First-principles data

CoCu in R-3m, (11-20) surface, 3.7 Å film by DFT (PBE) → surface energy 2.0 J/m2
Ca8Bi3SbO2 in Amm2 by SevenNet-0 (machine-learned potential) → volume 27 Å³/atom